SevenNet-0 (machine-learned potential) predicts that CuNiHfMg (space group F-43m, cubic) has a G_VRH of 28.91 GPa, a VRH Young's modulus of 80.58 GPa, an elastic modulus C11 of 152.1 GPa, an elastic modulus C12 of 113.2 GPa, an elastic modulus C44 of 37.73 GPa and a Hill-averaged Poisson ratio of 0.394.
HSE12s predicts that a Zn2Pt2Ba(100) slab (space group I4/mmm, tetragonal) (4.3 Å thin film) has a work function φ of 3.4 eV.
mTASK predicts that a neutral platinum vacancy in Pt3CaB (space group P-6m2, hexagonal) (30-atom simulation cell) has a near-Fermi-level density of states (DOS, window half-width ≈ 0.4 eV) of 0.202 states/eV per atom.
rVV10 predicts that a silicon substitutional on arsenic in Ag3Rb2FrAs2 (space group R-3m, rhombohedral) (1 in every 8 substituted) has a calculated largest spacing between adjacent energy levels near the Fermi level of 0.799 eV and a calculated gap between the highest occupied and lowest unoccupied levels of 0.000 eV.
PBEsol predicts that Rb substituting for K in KTlCl2 (space group R3m) (1 in 7) has a substitutional energy of 0.0 eV.
HSE12s gives the (110) surface of VAgAl2 (space group P4/mmm) (3.9 Å film) a calculated band gap of 0.0 eV.
PBEsol gives Cu4BaP2 (space group P2/m, monoclinic) a V/N of 17 Å^3/atom.
PET-MAD-S 1.6 (machine-learned potential) predicts that a Pd4Pt5Rh(101) slab (space group P4/mmm, tetragonal) (10.9 Å thin film) has a γ_surf of 2.0 J m⁻².
SG4 gives a neutral In vacancy (site 3 of 5) in Sr2In7Ge (space group P-4m2) (30-atom cell) a near-Fermi-level density of states (DOS, window half-width ≈ 0.4 eV) of 0.408 states/eV per atom.
r2SCAN predicts that anti-rutile dititanium nitride has a near-Fermi-level density of states (DOS, window half-width ≈ 0.4 eV) of 0.467 states/eV per atom.
r2SCAN gives a titanium substitutional on indium (site 1 of 4) in Ga3In4Sb7 (space group Imm2, orthorhombic) (1 in every 8 substituted) a net spin magnetization integrated over the cell of 1 μ_B and a maximum atom-resolved spin moment of 0.944 μ_B.
HSE06 gives InAl2Cu9 (space group Immm, orthorhombic) (remark: doubtful: it includes the strain energy of another functional's geometry) a formation energy referenced to the Fm-3m phases of Cu3Al and Cu3In of 2.624 meV/atom.
optB86b-vdW predicts that a neutral magnesium vacancy (next to 2 La, 8 Mg and 2 Zn) in ZnLaMg4 (space group Pmma, orthorhombic) (24-atom simulation cell) has a near-Fermi-level density of states (DOS, window half-width ≈ 0.4 eV) of 0.657 states/eV per atom.
PBEsol predicts that the (11-20) surface of TaWCN (space group P-6m2) (5.8 Å film) has a work function φ of 4.6 eV.
r2SCAN gives a boron substitutional on carbon (site 2 of 2) in Ti3Nb2HfC6 (space group C2/m, monoclinic) (1 in every 18 substituted) a lattice constant a of 5.452 Å, a lattice constant b of 9.441 Å, a c-axis length of 5.426 Å, a ⟨d⟩ from the doped site to its 6 NNs of 2.251 Å and a change in average atomic volume of 0.577 %.
r2SCAN gives neutral aluminum on the cobalt site in Al4CoTi (space group Amm2, orthorhombic) (36-atom simulation cell) a near-Fermi-level density of states (DOS, window half-width ≈ 0.4 eV) of 0.498 states/eV per atom.